VASP (PBEsol) run on crystal of WS2 grown under hydrogen at 10^0 bar, anion share 0.75 and a temperature of 1100 °C, with tantalum doping of 10^20.62 per cm³ (remark: hydrogen from H2 or its compound with the anion, whichever gives it the lower chemical potential) finished: log₁₀ of the free-hole density nh in cm⁻³ = 20.62, solute supersaturation Δμ = -0.289 eV
hybrid DFT (HSE06) run on otavite (CdCO3) [R-3c] finished: calculated smallest valence-to-conduction band separation at the same k-point = 5.63 eV